Ge2TeSe (Pmc21) was studied in rev-vdW-DF2, where its a-axis lattice constant equals 4.062 Å, its b-axis lattice constant equals 4.458 Å, its c equals 11.43 Å, its D_calc equals 5.644 g/cm³ and its average distance from each atom to its closest neighbor equals 2.638 Å.
Within PBE, alpha-cristobalite-like CO2 (P41212) (+1.5% uniaxial strain along [001]) is found to have an a-axis lattice constant of 4.066 Å, a c of 5.740 Å, a D_calc of 3.081 g/cm³, an average distance from each atom to its closest neighbor of 1.383 Å, a shortest C–X distance (X in the first shell) of 1.383 Å and a d_max from C to its first coordination shell of 1.430 Å. Measurements on unstrained CO2 (dry ice, Pa-3) find a density of 1.563 g/cm³.
InAl3N4 (Pm) was studied in r2SCAN, where its a-axis lattice constant equals 5.189 Å, its b-axis lattice constant equals 3.195 Å, its c equals 5.591 Å, its D_calc equals 4.511 g/cm³, its average distance from each atom to its closest neighbor equals 1.911 Å and its lattice angle β of the conventional cell equals 90.31 degrees.
Ag5CuSn2 (Pmm2) (-3% uniaxial strain along [100]) was studied in r2SCAN, where its a-axis lattice constant equals 4.577 Å, its b-axis lattice constant equals 5.992 Å, its c equals 5.249 Å, its D_calc equals 9.693 g/cm³, its average distance from each atom to its closest neighbor equals 2.851 Å and its shortest Cu–X distance (X in the first shell) equals 2.816 Å.